formula	case	method	remark	change in formation energy at a hydrostatic volume change of -1.5% (charge +1, Fermi level at the valence band top) [meV]	change in formation energy at a hydrostatic volume change of +1.5% (charge +1, Fermi level at the valence band top) [meV]	change in formation energy at -2% biaxial strain in the (001) plane (charge +1, Fermi level at the valence band top) [meV]	change in formation energy at +2% biaxial strain in the (001) plane (charge +1, Fermi level at the valence band top) [meV]	change in formation energy at -1% strain under uniaxial stress along [100] in the most favourable orientation (charge +1, Fermi level at the valence band top) [meV]	change in formation energy at +1% strain under uniaxial stress along [100] in the most favourable orientation (charge +1, Fermi level at the valence band top) [meV]
wurtzite AlN	N-on-Al antisite, energetically preferred configuration in each charge state	hybrid DFT (HSE06)	not checked against measurements	-125	110	-332	193	-145	-2